{"compound": "GaAuSe2", "space_group": "P4_2/m, #84", "method": "TPSS", "directional harmonic mean hole mass ⟨1/mh*⟩⁻¹ [m0]": 1.542}
{"compound": "Al3InTeSe3", "space_group": "Cm, #8", "method": "rev-vdW-DF2", "directional harmonic mean hole mass ⟨1/mh*⟩⁻¹ [m0]": 0.344}
{"compound": "Cs2N3Br", "space_group": "P4/mbm, #127", "method": "mBEEF", "remark": "doubtful", "directional harmonic mean hole mass ⟨1/mh*⟩⁻¹ [m0]": 3.684}
{"compound": "CsRbSF6", "space_group": "P3m1", "method": "OFR2", "remark": "doubtful", "directional harmonic mean hole mass ⟨1/mh*⟩⁻¹ [m0]": 3.289}
{"compound": "Zr2CN4", "space_group": "P-3m1, #164", "method": "vdW-DF", "directional harmonic mean hole mass ⟨1/mh*⟩⁻¹ [m0]": 2.263}
{"compound": "InLuB2O6", "space_group": "R-3, #148", "method": "TM", "directional harmonic mean hole mass ⟨1/mh*⟩⁻¹ [m0]": 1.543}
{"compound": "Zn3CdS3Se", "space_group": "R3m, #160", "method": "DFT-r2SCAN", "directional harmonic mean hole mass ⟨1/mh*⟩⁻¹ [m0]": 0.408}
{"compound": "GaKTe2", "space_group": "I4/mcm, #140", "method": "DFT-PBEsol", "directional harmonic mean hole mass ⟨1/mh*⟩⁻¹ [m0]": 0.555, "Voigt–Reuss–Hill shear modulus [GPa]": 12.74, "aggregate Young's modulus Y (VRH) [GPa]": 31.75, "elastic constant C11 [GPa]": 34.52, "elastic constant C12 [GPa]": 13.79}
{"compound": "InScY2N4", "space_group": "Cmmm, #65", "method": "DFT-r2SCAN", "directional harmonic mean hole mass ⟨1/mh*⟩⁻¹ [m0]": 0.420}
{"compound": "ZnRbSb", "space_group": "P6_3/mmc, #194", "method": "HLE17", "directional harmonic mean hole mass ⟨1/mh*⟩⁻¹ [m0]": 0.102}
{"compound": "Cd5SeTe4", "space_group": "Imm2", "method": "DFT-r2SCAN", "directional harmonic mean hole mass ⟨1/mh*⟩⁻¹ [m0]": 0.224}
{"compound": "W2Se3Te", "space_group": "P-6m2", "method": "PBEsol+SOC", "directional harmonic mean hole mass ⟨1/mh*⟩⁻¹ [m0]": 0.669}
{"compound": "Fr2Rb6Te3Se", "space_group": "Fmm2", "method": "DFT-r2SCAN", "directional harmonic mean hole mass ⟨1/mh*⟩⁻¹ [m0]": 1.900, "highest zone-center phonon frequency of the computed cell [cm⁻¹]": 94.61, "FrRb3Te2–FrRb3Se2 mixing energy (P-4m2 endmembers as reference) [meV/atom]": 4.251}
{"compound": "CdBeSSe", "space_group": "R3m, #160", "method": "DFT-r2SCAN", "directional harmonic mean hole mass ⟨1/mh*⟩⁻¹ [m0]": 0.410}
{"compound": "KLiNb2O6", "space_group": "R3", "method": "HISS", "directional harmonic mean hole mass ⟨1/mh*⟩⁻¹ [m0]": 1.421, "highest zone-center phonon frequency of the computed cell [cm⁻¹]": 980.2}
{"compound": "NiLaSb", "space_group": "F-43m, #216", "method": "LDA (VWN)", "directional harmonic mean hole mass ⟨1/mh*⟩⁻¹ [m0]": 0.254}
{"compound": "HgBaF4", "space_group": "P4/mmm, #123", "method": "DFT-r2SCAN", "remark": "doubtful", "directional harmonic mean hole mass ⟨1/mh*⟩⁻¹ [m0]": 2.129}
{"compound": "InZnRbBr6", "space_group": "P312, #149", "method": "r2SCAN+D3(BJ)-ATM", "directional harmonic mean hole mass ⟨1/mh*⟩⁻¹ [m0]": 1.484}
{"compound": "ZnK2O2", "space_group": "I4/mmm, #139", "method": "DFT-PBEsol", "remark": "doubtful", "directional harmonic mean hole mass ⟨1/mh*⟩⁻¹ [m0]": 2.451}
{"compound": "Ga2Al2PSb2As", "space_group": "C2", "method": "DFT-r2SCAN", "directional harmonic mean hole mass ⟨1/mh*⟩⁻¹ [m0]": 0.246, "highest zone-center phonon frequency of the computed cell [cm⁻¹]": 402.9, "Ga2Al2PAs3–Ga2Al2PSb3 mixing energy (Fmm2 endmembers as reference) [meV/atom]": 6.837}
{"compound": "Cd5PbTe3S3", "space_group": "P1, #1", "method": "DFT-PBEsol", "directional harmonic mean hole mass ⟨1/mh*⟩⁻¹ [m0]": 0.813, "Voigt–Reuss–Hill shear modulus [GPa]": 11.91, "aggregate Young's modulus Y (VRH) [GPa]": 32.78, "highest zone-center phonon frequency of the computed cell [cm⁻¹]": 288.9, "PbCd5S6–PbCd5Te6 mixing energy (R3 endmembers as reference) [meV/atom]": -6.749, "Poisson's ratio (Hill)": 0.377}
{"compound": "CuAcF6", "space_group": "C2/m, #12", "method": "SCAN+rVV10", "remark": "doubtful", "directional harmonic mean hole mass ⟨1/mh*⟩⁻¹ [m0]": 2.543}
{"compound": "Y2H2Se3S", "space_group": "Pm, #6", "method": "rVV10", "directional harmonic mean hole mass ⟨1/mh*⟩⁻¹ [m0]": 0.522, "Voigt–Reuss–Hill shear modulus [GPa]": 17.13, "aggregate Young's modulus Y (VRH) [GPa]": 42.62, "highest zone-center phonon frequency of the computed cell [cm⁻¹]": 2250, "YHSe2–YHS2 mixing energy (Pmn21 endmembers as reference) [meV/atom]": 11.16, "Poisson's ratio (Hill)": 0.244}
{"compound": "Ga3InCd2O8", "space_group": "R-3m, #166", "method": "DFT-r2SCAN", "remark": "doubtful: two programs disagree under PBEsol", "directional harmonic mean hole mass ⟨1/mh*⟩⁻¹ [m0]": 2.611}
{"compound": "CaSr5As4P2", "space_group": "Amm2, #38", "method": "DFT-r2SCAN", "directional harmonic mean hole mass ⟨1/mh*⟩⁻¹ [m0]": 0.579, "highest zone-center phonon frequency of the computed cell [cm⁻¹]": 387.0, "Ca3As2P–Sr3As2P mixing energy (P-62m endmembers as reference) [meV/atom]": 5.428}
{"compound": "calcium scandate (CaSc2O4)", "space_group": "Cmcm, #63", "method": "DFT-PBEsol", "remark": "doubtful", "directional harmonic mean hole mass ⟨1/mh*⟩⁻¹ [m0]": 1.262}
{"compound": "GaBNAs", "space_group": "Amm2", "method": "r2SCAN+rVV10", "directional harmonic mean hole mass ⟨1/mh*⟩⁻¹ [m0]": 0.302}
{"compound": "Pb4S2SeTe", "space_group": "Cm, #8", "method": "DFT (LDA)", "remark": "doubtful: the gap is so narrow that the bands may be inverted", "directional harmonic mean hole mass ⟨1/mh*⟩⁻¹ [m0]": 0.106}
{"compound": "VAu3Te4", "space_group": "P-43m, #215", "method": "rev-vdW-DF2", "directional harmonic mean hole mass ⟨1/mh*⟩⁻¹ [m0]": 0.311, "Voigt–Reuss–Hill shear modulus [GPa]": 13.24, "aggregate Young's modulus Y (VRH) [GPa]": 34.12, "elastic constant C11 [GPa]": 42.64, "elastic constant C12 [GPa]": 19.13}
{"compound": "AgCu3O2", "space_group": "P2", "method": "DFT-r2SCAN", "directional harmonic mean hole mass ⟨1/mh*⟩⁻¹ [m0]": 0.480}
{"compound": "Bi3Al3CdZn2Te3", "space_group": "Cm, #8", "method": "AM05", "remark": "doubtful: the gap is so narrow that the bands may be inverted", "directional harmonic mean hole mass ⟨1/mh*⟩⁻¹ [m0]": 0.042}
{"compound": "TiInNaF6", "space_group": "P312, #149", "method": "r2SCAN+SOC", "directional harmonic mean hole mass ⟨1/mh*⟩⁻¹ [m0]": 1.615}